DFT results

* ordered SrSe0.8Te0.2 (space group I4/m), (001) facet, 6.3 Å film: GGA-PBEsol electron affinity 2.4 eV
* CuInTe2 (space group Pmn21), (100) facet, 4.4 Å film: LDA electron affinity 4.2 eV
* Al3PAs2 (space group C2), (100) surface, 11.9 Å film: HSE electron affinity 4.2 eV
* Ag2Cu2TeO6 (space group C2/m), (010) surface, 13.2 Å film: r²SCAN (remark: not the ground state) electron affinity 5.0 eV
* SrSeO4 (space group Cmcm), (001) facet, 11.3 Å film: HSEsol electron affinity 2.6 eV
* Sr4O3F2 (space group C2/m), (001) facet, 15.3 Å film: EV93 electron affinity 1.4 eV
* ordered HfS0.5Te1.5 (space group C2/m), ultrathin sheet, 1 layer: r2SCAN+D3(BJ) electron affinity 4.8 eV
* NaBaHgBi (space group F-43m), (110) surface, 8.5 Å film: r2SCAN+SOC electron affinity 3.0 eV